Simulation summary

formula  space group  functional  result
Fe3(PO4)(OH)6·3H2O  Cmc2_1  r2SCAN+U+rVV10  energy gain of the lowest magnetic state found (collinear or noncollinear) over the trial's own order 11.7 meV per magnetic atom; stabilisation energy of non-collinear magnetic order at fixed crystal structure 11.0 meV per magnetic atom; stabilisation energy of non-collinear magnetic order with respect to the lowest-energy collinear order 11.7 meV per magnetic atom; noncoplanar stabilization energy relative to the most stable coplanar or collinear spin configuration 0.0 meV per magnetic atom; energy of the FM state above the lowest magnetic order (collinear or noncollinear) 101 meV per magnetic atom
KBa2SrCrTiRu2O12  R3m  r2SCAN  energy gain of the lowest magnetic state found (collinear or noncollinear) over the trial's own order 0.0 meV per magnetic atom; stabilisation energy of non-collinear magnetic order at fixed crystal structure 0.0 meV per magnetic atom; stabilisation energy of non-collinear magnetic order with respect to the lowest-energy collinear order 0.0 meV per magnetic atom; noncoplanar stabilization energy relative to the most stable coplanar or collinear spin configuration 0.0 meV per magnetic atom; energy of the FM state above the lowest magnetic order (collinear or noncollinear) 193 meV per magnetic atom; net magnetization μ₀M with unconstrained spin directions 0.00 T